First-principles data

crystal	space group	case	functional	remark	result
wurtzite InN	P63mc	interstitial Pd	HSE	an unsure finite-size correction; a lower state may be missing; a charge may not be stable; this method missed its lab check on levels	E_ZPL (electron capture, initial charge +2) 0.43 eV; relaxation energy for electron capture in charge state +2 0.48 eV; mean energy of the phonons coupled to electron capture by a center of charge +2 47 meV; classical energy barrier to non-radiative electron capture by the defect in charge state +2 0.00 eV
InAlP2	P-4m2, No. 115	Li incorporated on the In sublattice (LiIn)	DD-RSH-CAM	may be too deep	E_ZPL (electron capture, initial charge -1) 1.67 eV; relaxation energy for electron capture in charge state -1 0.22 eV; mean energy of the phonons coupled to electron capture by a center of charge -1 38 meV; S (Huang–Rhys, lower bound) for e⁻ capture at q = -1 5.9; classical energy barrier to non-radiative electron capture by the defect in charge state -1 2.35 eV; peak emission energy Eem for electron capture at charge -1 (if radiative) 1.45 eV